First-principles data

Crystal & System & Theory & Remark & Result \\
\hline
the reaction NH3* → NH2* + H* on Ru(0001) precovered with 2.9 tmm per nm² & 1.02 nm² cell, tmm: trimethylenemethane & r2SCAN+rVV10//rev-vdW-DF2 & not checked against measurements & Δ$_{r}$E for separately adsorbed species -0.41 eV \\
β-Si3N4(0001) with 6.0 NH2 and 6.0 NH per nm² & etch step (*N)2TiF2 + H2O(g) → (*N)TiF2(OH) + *NH (H2O breaking the Ti-N back bond; once the site has reacted with 1 HF; Ti in place of the reacting Si atom; the site also has a dative bond to *NH2), 1.50 nm² cell & HSE06-D3(BJ)//r2SCAN+rVV10 & not checked against measurements; other bonds change too & product energy relative to the separated reactants at the best site found -1.07 eV \\
CH$_{2}$CHCO* + O* → CH$_{2}$CCO* + OH* step on the (111) surface of Rh & - & RPBE//rev-vdW-DF2 & not checked against measurements & Δ$_{r}$E for separately adsorbed species 0.40 eV \\
clean (111) facet of Cu & reaction [C3H7Cl2Si]* + HfCp(NMe2)3 → NMe2* + [C3H7Cl2Si]Hf(C5H5)(NMe2)2* (HfCp(NMe2)3 = (cyclopentadienyl)tris(dimethylamido)hafnium) at a full inhibitor layer of trichloro(propyl)silane (bound by Si(nPr)Cl3 → SiC3H7Cl2* + Cl*; 2.0 per nm²), slab cell with a surface area of 1.48 nm² & r2SCAN+rVV10 & not checked against measurements; a product has no bond to the surface, and might desorb; other bonds change too & reaction energy to the adsorbed products, relative to the separated reactants -0.64 eV \\
methylated silica glass (SiCOH) with equal numbers of methyl groups and Si atoms (simulation cell Si$_{22}$C$_{22}$O$_{33}$H$_{66}$) & reaction Si-CH3 + HCl → Si-Cl + CH4 of one molecule with one Si-CH3 bond, at a typical Si–C linkage of 1.84 Å, target Si bonded to 3 O and 1 C, leaving C to 3 H and 1 Si, with Si–C–X angles of 110°, 111° and 112° & r2SCAN+rVV10 & this method missed its lab check on reaction energies; the glass is a bond-switching model & reaction energy ΔE (from the isolated molecule and bare glass, byproduct released as gas, negative if favorable) -1.13 eV \\
H loss from cyclo[CH(O)CHCHCHCHCH]* to the surface, giving cyclo[CCHCH(O)CHCHCH]* + H*, on Mo(321) & - & optB88-vdW//rev-vdW-DF2 & not checked against measurements & Δ$_{r}$E for separately adsorbed species 0.01 eV \\
H/Si(001)-(2×1), H-covered everywhere but the reaction site & reaction SiH2Cl* + H* → SiH2* + HCl(g) (elimination from an adsorbed fragment; the group's Cl leaves with the other site's H, and its Si atom bonds to that site) at neighbouring atoms of two dimers in one row (Ge-SiH2Cl and Ge-H), lateral cell area of 2.36 nm² & ωB97M-V//r2SCAN+rVV10 with a CCSD(T) cluster correction & not checked against measurements & reaction energy to the separated products 1.91 eV; pre-desorption reaction energy (to adsorbed products) 1.71 eV; ΔE$_{des}$ of the gaseous product 0.20 eV \\
the reaction Ir(PF3)3* → Ir(PF3)2* + PF3* on Si-terminated IrSi(011) (axes b < a < c) & - & r2SCAN+rVV10//rev-vdW-DF2 & this method puts whole depositions too far uphill & Δ$_{r}$E for separately adsorbed species -0.56 eV \\